Calculated properties

Q: What does r2SCAN+rVV10 give for monoclinic CdCN<sub>3</sub>H<sub>6</sub>I<sub>3</sub> (Cc, No. 9)?
A: The m<sub>e</sub>* (DOS) is 0.43 mₑ, the conduction-band effective DOS at room temperature is 7e+18 cm⁻³, the gap to the next-higher conduction band is 0.26 eV, the hole mass is 2.6 mₑ, the density of states effective mass of holes is 5.9 mₑ and the N<sub>V</sub> (300 K) is 3.6e+20 cm⁻³.

Q: What does HSE06 hybrid DFT give for tetragonal PrNdO<sub>2</sub>Cl<sub>2</sub> (P4mm, No. 99) (remark: 4f levels left out)?
A: The calculated minimum direct band gap is 6.02 eV.

Q: What does r2SCAN meta-GGA give for V6WGe (Pm-3)?
A: The DOS(E<sub>F</sub>) is 0.70 per eV per atom.

Task: estimate the r2SCAN + spin-orbit coupling result for Nb3SBr6Cl (P3m1).
Answer: r2SCAN+SOC band gap 0.96 eV

Task: estimate the r2SCAN+rVV10 result for orthorhombic BaSCl (Immm, No. 71).
Answer: energy spacing of the two uppermost valence bands 0.01 eV

Task: estimate the HSE06 hybrid DFT result for triclinic C<sub>15</sub>H<sub>11</sub>ClO (P-1, No. 2).
Answer: calculated minimum direct band gap 3.01 eV and bandgap calculated with spin–orbit coupling (SOC) 3.01 eV

Task: estimate the r2SCAN+rVV10 result for monoclinic K<sub>2</sub>CaNpSe<sub>4</sub> (P2/m, No. 10).
Answer: hull distance 0.0 meV/atom, crystal binding energy relative to isolated atoms 4.29 eV atom⁻¹ and volumetric mass density 4.76 g/cc

Task: estimate the r2SCAN meta-GGA result for orthorhombic Li<sub>3</sub>TcO<sub>4</sub> (Pmmn, No. 59).
Answer: ΔE to next VB (same spin) 0.00 eV

Task: estimate the r2SCAN meta-GGA result for orthorhombic Sc<sub>4</sub>Ni<sub>2</sub>C<sub>5</sub> (Pmm2, No. 25).
Answer: B<sub>0</sub> 165 GPa

Q: What does r2SCAN meta-GGA give for Hf2NiC (Cmcm)?
A: The average volume per atom is 14 Å^3/atom.

Task: estimate the r2SCAN meta-GGA result for tetragonal V<sub>2</sub>CrRh (P4/mmm, No. 123).
Answer: occupation n_3d per V atom 3.8, barycentre of the filled part of the V 3d band referenced to the Fermi energy -2.17 eV, occupation n_3d per Cr atom 5.2, barycentre of the filled part of the Cr 3d band referenced to the Fermi energy -2.07 eV, occupation n_4d per Rh atom 8.3 and barycentre of the filled part of the Rh 4d band referenced to the Fermi energy -3.63 eV

Task: estimate the r2SCAN meta-GGA result for tetragonal Fe<sub>2</sub>CuGa (I4/mmm, No. 139).
Answer: principal EFG component V<sub>zz</sub> at the Ga site -4.17 ×10²¹ V/m², gallium electric field gradient (EFG) asymmetry parameter 0.00, magnitude of the Ga quadrupole coupling constant 17.3 MHz and highest zero-field quadrupole resonance frequency of the Ga nuclei 8.63 MHz